Simulation summary

crystal & system & theory & remark & vertical charge transition level above the VBM of amorphous InGaZn$_{4}$O$_{7}$ (charge -1 → -2) [eV] & relaxation energy after the vertical transition from charge -1 to -2 [eV] & offset ΔQ of the potential energy minima in the configuration coordinate diagram, -1/-2 [amu^½ Å] \\
\hline
oxygen interstitial close to the amorphous HfO$_{2}$/amorphous InGaZn$_{4}$O$_{7}$ interface & 2.4 Å into the amorphous HfO2 from interface 1, bonded to 3 Hf + 1 O at charge +2, bonded to 4 Hf at charge -2 & HSE & one site in one model; a metastable level; includes a wider rearrangement of the stack; the defect moves or rebonds away from this site; not converged with the cell's size; this method missed its lab check; includes rebonding & 3.11 & 1.79 & 6.4 \\